DFT results

With r2SCAN+rVV10, we obtain for a neutral tellurium-site vacancy (site 7 of 7) in ScGeSb$_{3}$Te$_{7}$ (P3m1) (relative to the pure elements, supercell of 36 atoms) a formation energy of 1.68 eV.
Calculations on a neutral platinum self-interstitial in ordered PtS$_{0.8}$Se$_{1.2}$ (P$\bar{3}$m1) (relative to the pure elements, supercell of 60 atoms) with PET-MAD-S 1.6 (machine-learned potential) (remark: doubtful: it includes the strain energy of another functional's geometry) yield a formation energy of 1.77 eV.
With HSE06, we obtain for a neutral barium-site vacancy in Ba$_{2}$Pd$_{6}$SnP (R$\bar{3}$m) (relative to the pure elements, supercell of 30 atoms) (remark: doubtful: it includes the strain energy of another functional's geometry) a formation energy of 3.55 eV.
With rVV10, we obtain for a neutral tantalum-site vacancy in TaSn$_{2}$S$_{3}$Se$_{3}$ (P3m1) (relative to the pure elements, supercell of 36 atoms) a formation energy of 2.48 eV.
Calculations on a neutral palladium-site vacancy in Pt$_{2}$PdAl (P4/mbm) (relative to the pure elements, supercell of 32 atoms) with HSE06 (remark: doubtful: it includes the strain energy of another functional's geometry) yield a formation energy of 1.74 eV.
With HSE06, we obtain for a neutral platinum-site vacancy in Cs$_{2}$PtSSe (Imm2) (relative to the pure elements, supercell of 35 atoms) (remark: doubtful: it includes the strain energy of another functional's geometry) a formation energy of 3.60 eV.
With PET-OMat-S (machine-learned potential), we obtain for a neutral aluminum-site vacancy (site 3 of 5) in ordered Ga$_{0.125}$Al$_{0.875}$N (Amm2) (relative to the pure elements, supercell of 48 atoms) a formation energy of 7.40 eV.
With r2SCAN+SOC, we obtain for a neutral H interstitial in PdCu2 (I4/mmm) (27-atom cell, Pd-rich) a formation energy of 0.22 eV.
Calculations on a neutral S vacancy (next to 1 Cu and 3 Mn) in CuMn5S8 (F-43m) (28-atom cell, from the pure elements) with r²SCAN (remark: doubtful: it includes the strain energy of another functional's geometry) yield a formation energy of 1.87 eV.
Calculations on a neutral silver self-interstitial in Au$_{5}$Ag$_{4}$ (I4/mmm) (Au-rich environment, 27 atoms per supercell) with LDA (remark: doubtful: it includes the strain energy of another functional's geometry) yield a formation energy of 3.62 eV.
With MACE-MPA-0 (machine-learned potential), we obtain for a neutral iron-on-zinc antisite defect in Fe$_{4}$ZnGaC$_{2}$ (P$\bar{6}$m2) (relative to the pure elements, supercell of 32 atoms) a formation energy of 0.79 eV.
Calculations on a neutral cadmium-site vacancy (site 3 of 5) in Cd$_{5}$ZnSe$_{5}$Te (Pmm2) (relative to the pure elements, supercell of 24 atoms) with LDA yield a formation energy of 2.48 eV.
With vdW-DF-cx, we obtain for a neutral zinc-on-copper antisite defect (site 2 of 3) in Ca$_{2}$Cu$_{4}$ZnGe$_{3}$ (P$\bar{4}$m2) (relative to the pure elements, supercell of 30 atoms) (remark: doubtful: it includes the strain energy of another functional's geometry) a formation energy of -0.04 eV.
With r²SCAN, we obtain for a neutral tellurium-site vacancy (next to 1 Ga and 5 In) in ordered In$_{0.625}$Ga$_{0.375}$Te (I4/mmm) (relative to the pure elements, supercell of 32 atoms) a formation energy of 1.73 eV.
With r2SCAN+D4, we obtain for a neutral tellurium-site vacancy (site 4 of 6) in Cd$_{4}$Zn$_{3}$SeTe$_{6}$ (R3m) (relative to the pure elements, supercell of 42 atoms) a formation energy of 2.65 eV.
Calculations on a neutral N vacancy (site 1 of 4) in Y6ScGaN8 (P2/m) (32-atom cell, from the pure elements) with r²SCAN yield a formation energy of 3.10 eV.
Calculations on a neutral barium self-interstitial in ordered Ba$_{0.75}$Ca$_{0.25}$Te (P2/c) (relative to the pure elements, supercell of 32 atoms) with GGA-PBEsol yield a formation energy of 1.31 eV.
Calculations on neutral lithium at an interstitial site in K$_{3}$CuC$_{4}$N$_{4}$ (R3c) (relative to the pure elements, supercell of 24 atoms) with HSE06 yield a formation energy of 0.99 eV.
With GGA-PBEsol, we obtain for a neutral C vacancy (site 2 of 2) in Y8C4Bi (C2/m) (26-atom cell, from the pure elements) a formation energy of 1.26 eV.
With AM05, we obtain for a neutral strontium-on-cesium antisite defect (14-fold site) in Cs$_{2}$Sr$_{2}$AsSb (P4mm) (relative to the pure elements, supercell of 24 atoms) (remark: doubtful: it includes the strain energy of another functional's geometry) a formation energy of 1.13 eV.
Calculations on a neutral yttrium-site vacancy (next to 1 Ag, 12 Ni and 3 Y) in Y$_{3}$Ni$_{8}$Ag (Cm) (relative to the pure elements, supercell of 36 atoms) with HSE06 (remark: doubtful: it includes the strain energy of another functional's geometry) yield a formation energy of 2.20 eV.
Calculations on neutral carbon at an interstitial site in MnCo$_{7}$ (Fm$\bar{3}$m) (Co-rich environment, 32 atoms per supercell) with MACE-MPA-0 (machine-learned potential) yield a formation energy of 0.72 eV.
With r²SCAN, we obtain for a neutral C vacancy in Ti2AlC (R-3m) (28-atom cell, from the pure elements) a formation energy of 3.39 eV.
Calculations on a neutral vanadium-on-cobalt antisite defect (4-fold site) in Co$_{4}$NiVS$_{8}$ (R3m) (relative to the pure elements, supercell of 28 atoms) with GGA-PBEsol yield a formation energy of -0.25 eV.
Calculations on a neutral niobium-on-titanium antisite defect in TiNb$_{2}$Ru$_{4}$Al (R$\bar{3}$m) (relative to the pure elements, supercell of 32 atoms) with HSE06 (remark: doubtful: it includes the strain energy of another functional's geometry) yield a formation energy of 1.42 eV.
Calculations on a neutral Ir vacancy (site 2 of 2) in CrIr3 (Pmmn) (32-atom cell, Cr-rich) with mBEEF (remark: doubtful: it includes the strain energy of another functional's geometry) yield a formation energy of 2.83 eV.
With rVV10, we obtain for a neutral tantalum-site vacancy in TaPtS$_{2}$Se$_{2}$ (P3m1) (relative to the pure elements, supercell of 24 atoms) a formation energy of 2.78 eV.
With PET-OMAD-S (machine-learned potential), we obtain for a neutral Nb vacancy (next to 4 Al, 6 Nb and 4 W) in Nb5W4Al (P4/mmm) (40-atom cell, from the pure elements) a formation energy of 2.62 eV.
With N12, we obtain for a neutral N interstitial in HfTi5Nb2N8 (I4/mmm) (32-atom cell, from the pure elements) (remark: doubtful: it includes the strain energy of another functional's geometry) a formation energy of 3.21 eV.
Calculations on a neutral O vacancy (4-fold site) in LaLuO3 (P63/mmc) (30-atom cell, from the pure elements) with r²SCAN yield a formation energy of 7.05 eV.
Calculations on a neutral Se vacancy (4-fold site) in a sheet of YHSe2 (32-atom cell, from the pure elements) with LDA (remark: doubtful: it includes the strain energy of another functional's geometry) yield a formation energy of 4.60 eV.
Calculations on a neutral nickel-on-vanadium antisite defect in Zr$_{2}$VNi$_{3}$ (R$\bar{3}$m) (relative to the pure elements, supercell of 24 atoms) with PET-OMat-S (machine-learned potential) yield a formation energy of -0.69 eV.